Simulation summary

## PdPtCuSn [I-4m2]
r²SCAN results
colour CIELAB (L*): 76
colour CIELAB (a*): 4
colour CIELAB (b*): 1
colour CIELAB (C*): 4

## CaAg2SiTe4 [I222]
r2SCAN+rVV10 results
colour CIELAB (L*): 65
colour CIELAB (a*): 0.00
colour CIELAB (b*): -5
colour CIELAB (C*): 5

## TaCuAu2 [P4mm]
r²SCAN results
colour CIELAB (L*): 79
colour CIELAB (a*): 5
colour CIELAB (b*): 8
colour CIELAB (C*): 9

## antiperovskite Sm3InN
r²SCAN results
colour CIELAB (L*): 80
colour CIELAB (a*): 4
colour CIELAB (b*): 5
colour CIELAB (C*): 7

## WCrSi2 [P4mm]
r²SCAN results
colour CIELAB (L*): 79
colour CIELAB (a*): -2
colour CIELAB (b*): 6
colour CIELAB (C*): 6

## Y3AsP2 [P-3m1]
r²SCAN results
colour CIELAB (L*): 66
colour CIELAB (a*): 1
colour CIELAB (b*): 0.00
colour CIELAB (C*): 1

## Zr4InGaN2 [P-6m2]
r²SCAN results
colour CIELAB (L*): 79
colour CIELAB (a*): -1
colour CIELAB (b*): -1
colour CIELAB (C*): 2

## Ca4Ga3Si [Pmm2]
r²SCAN results
colour CIELAB (L*): 75
colour CIELAB (a*): -2
colour CIELAB (b*): 10
colour CIELAB (C*): 11

## MgPt7In2P2 [I4/mmm]
r²SCAN results
colour CIELAB (L*): 83
colour CIELAB (a*): 1
colour CIELAB (b*): 2
colour CIELAB (C*): 2

## GaSnSe2 [I4/mcm]
r2SCAN+rVV10 results
colour CIELAB (L*): 63
colour CIELAB (a*): -1
colour CIELAB (b*): 2
colour CIELAB (C*): 2

## ZrFeCoP2 [I-4m2]
r²SCAN results
colour CIELAB (L*): 73
colour CIELAB (a*): 0.00
colour CIELAB (b*): 2
colour CIELAB (C*): 2

## Sr2PdPt4As3 [P-4m2]
r²SCAN results
colour CIELAB (L*): 75
colour CIELAB (a*): -3
colour CIELAB (b*): 1
colour CIELAB (C*): 3

## HfNiPtGa [F-43m]
r²SCAN results
colour CIELAB (L*): 72
colour CIELAB (a*): -1
colour CIELAB (b*): 1
colour CIELAB (C*): 1

## Mg2Ir [Cmcm]
r²SCAN results
colour CIELAB (L*): 79
colour CIELAB (a*): -1
colour CIELAB (b*): 8
colour CIELAB (C*): 8

## Y2Pt2Ga [Immm]
r²SCAN results
colour CIELAB (L*): 77
colour CIELAB (a*): 0.00
colour CIELAB (b*): 16
colour CIELAB (C*): 16

## La4NS3 [Cmmm]
r²SCAN results
colour CIELAB (L*): 46
colour CIELAB (a*): 42
colour CIELAB (b*): 2
colour CIELAB (C*): 42

## La4Ni2Sn5 [C2/m]
r²SCAN results
colour CIELAB (L*): 75
colour CIELAB (a*): 2
colour CIELAB (b*): 2
colour CIELAB (C*): 2

## V6PtAu [Pm-3]
r²SCAN results
colour CIELAB (L*): 84
colour CIELAB (a*): -1
colour CIELAB (b*): 3
colour CIELAB (C*): 3

## Pd2CuIn [Pmmn]
r²SCAN results
colour CIELAB (L*): 80
colour CIELAB (a*): 0.00
colour CIELAB (b*): 7
colour CIELAB (C*): 7

## BaRh2Al3 [Cmcm]
r²SCAN results
colour CIELAB (L*): 76
colour CIELAB (a*): 3
colour CIELAB (b*): 3
colour CIELAB (C*): 4

## PaH2Te [Pmmn]
r²SCAN results
colour CIELAB (L*): 69
colour CIELAB (a*): -1
colour CIELAB (b*): -5
colour CIELAB (C*): 5

## Y3PtAl3Sn2 [P-62m]
r²SCAN results
colour CIELAB (L*): 77
colour CIELAB (a*): -1
colour CIELAB (b*): 2
colour CIELAB (C*): 3

## MgAu2Al3 [Pmc21]
r²SCAN results
colour CIELAB (L*): 84
colour CIELAB (a*): 1
colour CIELAB (b*): -2
colour CIELAB (C*): 2

## Ti3Ga4 [I4/mmm]
r²SCAN results
colour CIELAB (L*): 76
colour CIELAB (a*): -4
colour CIELAB (b*): 2
colour CIELAB (C*): 4

## HfZrS [C2/m]
r²SCAN results
colour CIELAB (L*): 76
colour CIELAB (a*): -6
colour CIELAB (b*): 1
colour CIELAB (C*): 6

## Ca2In3Sn4 [C2/m]
r²SCAN results
colour CIELAB (L*): 90
colour CIELAB (a*): 1
colour CIELAB (b*): 0.00
colour CIELAB (C*): 1

## CoB [I41/amd]
r²SCAN results
colour CIELAB (L*): 82
colour CIELAB (a*): -3
colour CIELAB (b*): 11
colour CIELAB (C*): 11

## VMoPt2 [P4/mmm]
r²SCAN results
colour CIELAB (L*): 83
colour CIELAB (a*): -1
colour CIELAB (b*): 1
colour CIELAB (C*): 1

## YMoSi [Pnma]
r²SCAN results
colour CIELAB (L*): 76
colour CIELAB (a*): 1
colour CIELAB (b*): -1
colour CIELAB (C*): 1

## CaY5Ag6 [Cmmm]
r²SCAN results
colour CIELAB (L*): 69
colour CIELAB (a*): 12
colour CIELAB (b*): 3
colour CIELAB (C*): 12

## Zr2ZnSi [P21/m]
r²SCAN results
colour CIELAB (L*): 72
colour CIELAB (a*): 2
colour CIELAB (b*): 1
colour CIELAB (C*): 2

## DyNiSn [P-62m]
r²SCAN results
colour CIELAB (L*): 75
colour CIELAB (a*): 7
colour CIELAB (b*): 4
colour CIELAB (C*): 8